Task: estimate the DFT-HSE06 result for tetradymite-type Sb2Te2Se.
Answer: p-type Fermi surface complexity factor calculated with the HSE06 hybrid functional 0.6, HSE06 hole effective mass along the lightest direction 0.07 m0, largest eigenvalue of the HSE06 hole effective mass tensor 0.14 m0, min[E_VB1(k) − E_VB2(k)] for the top two valence bands near the VBM (HSE06) 1.31 eV, assured valence-band Fermi surface complexity factor Nv*K* from HSE06 0.6 and assured m*_DOS,h (HSE06) 0.06 m0